Computed values

When the niobium chromium manganese boride Nb₂CrMn₅B₂ (space group P4/mbm) is calculated with DFT (r2SCAN), the product of resistivity and electron mean free path along the least favourable axis is 34.3 ×10⁻¹⁶ Ω m² and the spin polarisation of the current is 41 %.

When intermetallic ZrTaSn (space group P4/nmm) is calculated with DFT (r2SCAN), the DOS at the Fermi level is 0.45 per eV per atom.

When intermetallic Sc₃Al₅ (space group Cmcm) is calculated with DFT (r2SCAN), the DOS at the Fermi level is 0.51 per eV per atom.

When Sr6GeO8 (space group Fm-3m) is calculated with DFT (r2SCAN), the linear pressure coefficient of Eg is 28.3 meV/GPa, the theoretical hydrostatic deformation potential of the gap (dE_g/dlnV) is -2.75 eV, the theoretical slope of the minimum direct gap vs. ln(V/V0) is -2.52 eV and the bulk modulus of elasticity is 97.4 GPa.

We ran r2SCAN+rVV10 on Zr4SnTe5 (space group C2/m) and found that its Te 5s orbital occupancy per atom is 1.8, its barycentre of the filled part of the Te 5s band referenced to the Fermi energy is -11.60 eV, its Te 5p orbital occupancy per atom is 4.4 and its barycentre of the filled part of the Te 5p band referenced to the Fermi energy is -3.20 eV.

When the sodium scandium uranium telluride Na₃Sc₂UTe₆ (space group C2/m) is calculated with r2SCAN+rVV10, the theoretical smallest valence-to-conduction band separation at the same k-point is 0.32 eV and the theoretical Eg (with SOC) is 0.21 eV.

When Nb₃CSe₃ (space group P2₁/m) is calculated with DFT (r2SCAN), the ΔHf is -0.91 eV/atom.

We ran DFT (r2SCAN) on intermetallic PdAu₇In₄ (space group P1̄) and found that its product of resistivity and electron mean free path along the least favourable axis is 16.9 ×10⁻¹⁶ Ω m².

When Eu2Si (space group Pnma) is calculated with DFT (r2SCAN), the small-sphere absorption in water over the 400–700 nm range is 14 μm²/μm³ and the small-sphere absorption in water over the 700–1350 nm range is 5.3 μm²/μm³.

When the lithium lead indium oxide LiPb₂InO₆ (space group R3) is calculated with DFT (r2SCAN), the Pb 6s orbital occupancy per atom is 1.0, the occupied Pb 6s band centre relative to the VBM is -6.48 eV, the Pb 6p orbital occupancy per atom is 0.9, the occupied Pb 6p band centre relative to the VBM is -2.84 eV, the In 5s orbital occupancy per atom is 0.5 and the occupied In 5s band centre relative to the VBM is -4.21 eV.

We ran r2SCAN+rVV10 on Au2S (space group P4/nmm) and found that its K/μ is 2.81, its longitudinal speed of sound is 2.26 km/s, its transverse wave speed cT is 1.11 km/s, its average speed of sound is 1.24 km/s, its T_Debye is 131 K and its κ_min is 0.31 W/mK.

When the copper aluminum selenide Cu₇AlSe₈ (space group C2) is calculated with DFT (r2SCAN), the average Bader charge of Cu is 0.49 e, the average Bader charge of Al is 2.19 e and the average Bader charge of Se is -0.71 e.

We ran r2SCAN+U on InPuSn2Cl8 (space group P-1) and found that its closest Sn–Cl contact distance is 2.52 Å, its closest Pu–Cl contact distance is 2.72 Å and its closest In–Cl contact distance is 3.12 Å.

We ran DFT (r2SCAN) on intermetallic LaNiAl₁₁ (space group C2/m) and found that its V/N is 16.9 Å³ per atom.

We ran r2SCAN+rVV10 on the thallium ruthenium chloride Tl₂RuCl₆ (space group I4/mmm) and found that its average Bader charge of Tl is 0.80 e, its average Bader charge of Ru is 1.41 e and its average Bader charge of Cl is -0.50 e.

When Mg14NiCu (space group Amm2) is calculated with DFT (r2SCAN), the V/N is 20.5 Å³ per atom.